{"compound": "Ti3V10O16", "space_group": "P1, #1", "method": "r²SCAN+U", "D_calc [g/cm^3]": 4.87, "ΔE vs. competing phases [meV/atom]": 25}
{"compound": "ordered In0.75Ga0.25Bi", "space_group": "P-43m, #215", "method": "r²SCAN+rVV10", "D_calc [g/cm^3]": 7.17, "ΔE vs. competing phases [meV/atom]": 10, "cohesive energy [eV/atom]": 2.66, "total density of states (TDOS) at EF [per eV per atom]": 0.04}